| Compound | Space group | System | Functional | Maximum first-shell As–neighbour separation r_max [angstrom] | Strain averaged over the two transverse directions [%] |
|---|---|---|---|---|---|
| LuSbAs | #5 | -3% [010] uniaxial strain | DFT-PBEsol | 3.187 | 0.785 |